When the (11-20) surface of Ge3Si2C3 (P3m1) (8.2 Å film) is calculated with PBE, the surface energy is 0.7 J m⁻².
When the (001) face of orthorhombic palladium monosilicide (6.1 Å film) is calculated with PET-OMat-S (machine-learned potential), the surface energy is 1.3 J m⁻².
When the neutral O vacancy (V$_\text{O}$) in α-cristobalite silicon dioxide (24-atom cell) is calculated with HSE06@PBE, the calculated largest E$_{g}$ near the Fermi energy is 7.035 eV and the calculated HOMO-LUMO gap is 7.035 eV. Measurements on undoped SiO2 (phase not stated) find a band gap of 9.0 eV (300 K).
When HfSnS$_{2}$Se$_{2}$ (P2/m, #10) is calculated with PBE+D3(BJ) (remark: doubtful), the isotropic shear modulus μ (Hill approximation) is 17.95 GPa, the Hill Young's modulus E$_{H}$ is 46.00 GPa and the polycrystalline Poisson's ratio ν (Hill average) is 0.281.
When In substituting for Ge in BaTiGe (P4/nmm) (under -1.6% of biaxial strain in the (001) plane, 25% In) is calculated with PBEsol, the near-Fermi-level density of states (DOS, window half-width ≈ 0.4 eV) is 1.340 states/eV per atom.
We ran PBE0@PBE on the (001) surface of β-TaNO (P21/c) (7.7 Å film) and found that its calculated VBM–CBM gap is 3.8 eV. When bulk TaNO (P21/c) is measured, the band gap is 2.5 eV.
When a two-dimensional structure of Sb$_{2}$SeTe$_{2}$ (R3m, #160) (2 layers) is calculated with PBE+D3 (remark: doubtful), the electron affinity is 4.1 eV.
We ran non-SCC DFTB+LJ (tight binding) on a two-dimensional structure of 3R-molybdenum disulphide (R3m, #160) (1 layer) and found that its calculated VBM–CBM gap is 2.1 eV.